Computed values

When cubic MnNi3Se4 (P-43m) is calculated with r2SCAN, the cell length a is 5.322 Å.
We ran PET-MAD-S 1.6 (machine-learned potential) on an orthorhombic CuTiGe(010) slab (Pnma) (5.7 Å film) and found that its surface energy σ is 2.02 J m⁻².
When delafossite silver indium oxide is calculated with r2SCAN (remark: doubtful), the harmonic average of the effective mass of holes over crystal directions is 0.818 m0.
When a Sr dopant on a La site (Sr_La) (6-fold site) in orthorhombic La3NbO7 (C2221) (16.7% Sr) is calculated with LAK, the M_tot per cell is 1 μ_B and the largest atomic spin magnetic moment is 0.167 μ_B.